Formula & Symmetry & System & Theory & Volume [A^3/atom] \\
\hline
HfNiAl & #189 & spin-unpolarized & PBE & 15.8 \\
Ba2CoO3 & #12 & - & r2SCAN+U & 17.6 \\